First-principles data

r2SCAN predicts that SrV2F6 in Fddd has a net spin moment of 0.0 Bohr magnetons per atom.
r²SCAN+U gives MnF₃ (manganese(III) fluoride) in P6/mmm an E_form of -2.7 eV/atom. In the lab, MnF3 (C2/c) shows a formation enthalpy of -261 kcal/mol (298.15 K).
HSE06 predicts that SmHoIn₂O₆ in Amm2 (remark: 4f levels left out) has a calculated band gap of 4.2 eV.
r²SCAN+U predicts that LiMnPO₄ (lithium manganese phosphate) in P2₁/c has a calculated band gap of 4.2 eV.
PBE gives PtB (platinum monoboride) in I4/mmm a B0 of 189 GPa.
r2SCAN predicts that MgIrAl in Fdd2 has a net spin moment of 0.0 Bohr magnetons per atom.
r²SCAN+rVV10 gives NaCrF₃ in C2/c a calculated density of 3.42 g/cm^3, an energy relative to the most stable decomposition products of 117 meV per atom and a cohesive energy of 4.31 eV/atom.
r²SCANh predicts that CdS₂O₇ (cadmium disulfate) in P2₁/c has a calculated minimum direct band gap of 5.97 eV, a calculated density of 3.16 g/cm^3 and an energy relative to the most stable decomposition products of 8 meV per atom.